[r2SCAN] Sc2Zr3C4 (#12), point defect Ta(Zr) (6-fold site), 1 in every 9 substituted: substitutional energy = -0.05 eV
[r²SCAN+D3(BJ)] YCu2Sb2S2O4 (#139), neutral point defect Sb(Cu), 44-atom supercell: density of electronic states g(E) within roughly 0.4 eV on either side of the Fermi level = 0.215 states/eV per atom
[MVS] Cs5CuSb2 (#166), (11-20) slab, 9.5 Å thick layer: CBM depth below vacuum = 1.26 eV
[PET-OMAD-S (machine-learned potential)] CdSbP (#5): B0 = 39 GPa
[rVV10] In5Ga3Te4Se4 (#8), atomically thin sheet, layer count 2: cleavage energy Ecl = 0.43 J m-2
[BEEF-vdW] InSn (#141), (110) slab, 5.1 Å thick layer (remark: doubtful: it includes the strain energy of another functional's geometry): surface energy = 0.35 J m-2
[r²SCAN+D3(BJ)] ordered Sb2S0.5Te2.5 (#6), point defect As(Te) (site 2 of 5), 1 in every 20 substituted (remark: doubtful): substitutional energy = 0.57 eV
[PBEsol] URhIn (P-62m), (10-10) surface, 12.3 Å film: electron work function = 3.38 eV
[r2SCAN] Y3Pd12In (#123): density of electronic states g(E) within roughly 0.4 eV on either side of the Fermi level = 0.553 states/eV per atom
[TM] La10Sn4O3 (#139), neutral point defect Va(La) (site 3 of 4), vs. pure elements, 34 atoms/cell (remark: doubtful: it includes the strain energy of another functional's geometry): E_f = 2.93 eV
[optB88-vdW] Mo4S6TeSe (#1) (remark: doubtful: it includes the strain energy of another functional's geometry): E_f = -0.91 eV/atom
[LDA] MoP (molybdenum phosphide) (#156), point defect In(Mo), 1 in every 18 substituted: density of electronic states g(E) within roughly 0.4 eV on either side of the Fermi level = 0.409 states/eV per atom
[HSE06] FeRh5Ga4 (#123), (110) slab, 8.4 Å thick layer (remark: doubtful: it includes the strain energy of another functional's geometry): surface energy = 1.61 J m-2
[HSE06] Rb2TiBr2Cl4 (#139): E_f = -1.86 eV/atom
[PBEsol] FePt4 (R-3m), Au substituting for Fe, 1 in 7: density of electronic states g(E) within roughly 0.4 eV on either side of the Fermi level = 1.145 states/eV per atom, spin polarization around the Fermi energy = -5.33 %, total magnetic moment per cell = 21.97 μ_B, largest local magnetic moment (spin contribution) = 2.985 μ_B
[r2SCAN] Y5Te, (110) film, about 13 Å thick, with Sc for the outermost Y: density of electronic states g(E) within roughly 0.2 eV on either side of the Fermi level = 1.318 states/eV per atom